compound & space group & theory & cell volume per atom [Å3/atom] \\
\hline
Ba2NaRuO6 & Fm-3m & DFT-PBE & 14.4 \\